We ran HSE06+D3 on C8H12S4 (P-1, #2) (at p = 0.5 GPa) and found that its electron effective mass is 2.20 m_e.